Q: What does r²SCAN+D3(BJ) give for orthorhombic copper(I) dicyanamide (CuC2N3) (Cmcm) (biaxially strained by +2% in the (001) plane)?
A: The lowest optical phonon at the zone centre (negative if imaginary) is 13.00 cm⁻¹.

Task: estimate the GGA-PBEsol result for monoclinic ZnGaAlS2O2 (C2).
Answer: lowest optical phonon at the zone centre (negative if imaginary) 106.0 cm⁻¹

Q: What does GGA-PBEsol give for monoclinic Rb2Li2SnO4 (C2/m)?
A: The lowest optical phonon at the zone centre (negative if imaginary) is 58.91 cm⁻¹, the mean electronic relative permittivity is 3.627 and the long-wavelength refractive index (mean over directions) is 1.904.

Q: What does MACE-MPA-0 (machine-learned potential) give for tetragonal LaRh2B2P (I4/mmm)?
A: The lowest optical phonon at the zone centre (negative if imaginary) is -46.30 cm⁻¹.

Q: What does PET-OMAD-S (machine-learned potential) give for rhombohedral AlB3N3As (R3m)?
A: The lowest optical phonon at the zone centre (negative if imaginary) is 115.6 cm⁻¹.

Q: What does CAM-B3LYP give for trigonal Mg2STe (P3m1) (+2.25% biaxial strain in (0001), no Poisson relaxation)?
A: The lowest optical phonon at the zone centre (negative if imaginary) is 75.50 cm⁻¹.

Task: estimate the CHGNet 0.3.0 (machine-learned potential) result for hexagonal Ti2ZnN (P6_3/mmc).
Answer: lowest optical phonon at the zone centre (negative if imaginary) 26.97 cm⁻¹

Q: What does N12 give for cubic BaTiIrIn (F-43m)?
A: The lowest optical phonon at the zone centre (negative if imaginary) is 63.68 cm⁻¹.

Q: What does GGA-PBEsol give for rhombohedral ScGaCO (R-3m)?
A: The lowest optical phonon at the zone centre (negative if imaginary) is 101.2 cm⁻¹, the mean electronic relative permittivity is 8.739 and the long-wavelength refractive index (mean over directions) is 2.956.

Task: estimate the r²SCAN result for monoclinic Ge4Sn2S4TeSe (Cm) (biaxially strained by -0.5% in the (001) plane) (remark: doubtful: it relaxed to a cell whose proportions differ from the given one's by over 8%).
Answer: lowest optical phonon at the zone centre (negative if imaginary) 45.81 cm⁻¹

Q: What does GGA-PBEsol give for LaPt2Al2 (I4/mmm)?
A: The lowest optical phonon at the zone centre (negative if imaginary) is 91.23 cm⁻¹, the resistivity from phonons at 300 K (in the basal plane) is 17.40 μΩ cm, the resistivity from phonons at 300 K (along c) is 41.53 μΩ cm, the electron-phonon coupling constant λ is 0.626 and the electrons' mean free path at 300 K is 4.923 nm.

Task: estimate the BEEF-vdW result for β-moly disilicide (+2.4% biaxial strain in (10-10), no Poisson relaxation).
Answer: lowest optical phonon at the zone centre (negative if imaginary) 186.0 cm⁻¹

Task: estimate the PET-OMat-S (machine-learned potential) result for Nb3VSn2 (Amm2).
Answer: lowest optical phonon at the zone centre (negative if imaginary) 93.88 cm⁻¹

Q: What does HISS give for PdCu5 (Cmmm)?
A: The lowest optical phonon at the zone centre (negative if imaginary) is 125.2 cm⁻¹.

Q: What does PET-OMAD-S (machine-learned potential) give for rhombohedral Mg3Hg2Se5 (R3m)?
A: The lowest optical phonon at the zone centre (negative if imaginary) is 16.56 cm⁻¹.

Task: estimate the GGA-PBEsol result for orthorhombic MgSn5 (Cmmm).
Answer: lowest optical phonon at the zone centre (negative if imaginary) 19.78 cm⁻¹

Q: What does r²SCAN give for cubic ScPtPdIn (F-43m) (biaxially strained by -3.6% in the (111) plane)?
A: The lowest optical phonon at the zone centre (negative if imaginary) is 73.09 cm⁻¹.

Q: What does GGA-PBEsol give for tetragonal La2Ru2GeSi (P4mm)?
A: The lowest optical phonon at the zone centre (negative if imaginary) is 95.84 cm⁻¹.

Task: estimate the PET-OMat-S (machine-learned potential) result for monoclinic bismuth tetratitanate (Bi2Ti4O11) (C2/m) (biaxially strained by -2% in the (001) plane).
Answer: lowest optical phonon at the zone centre (negative if imaginary) 24.21 cm⁻¹

Q: What does PET-MAD-S 1.6 (machine-learned potential) give for orthorhombic In2Al3As5 (Imm2)?
A: The lowest optical phonon at the zone centre (negative if imaginary) is 51.71 cm⁻¹, the mean lattice thermal conductivity at 300 K is 19.72 W/(m K) and the mean lattice thermal conductivity at 300 K with a single isotope of each element is 19.76 W/(m K).

Task: estimate the r²SCAN result for trigonal SnGe3C2 (P3m1) (biaxially strained by -1.6% in the (0001) plane).
Answer: lowest optical phonon at the zone centre (negative if imaginary) 69.84 cm⁻¹

Q: What does r²SCAN give for tetragonal CoCuSn4 (P4/mmm)?
A: The lowest optical phonon at the zone centre (negative if imaginary) is 67.86 cm⁻¹.

Q: What does GGA-PBEsol give for orthorhombic Ti3Pt2PdIn2Al (Amm2)?
A: The lowest optical phonon at the zone centre (negative if imaginary) is 69.08 cm⁻¹.

Q: What does HSE give for cubic Pt7Sn (Fm-3m)?
A: The lowest optical phonon at the zone centre (negative if imaginary) is 64.92 cm⁻¹.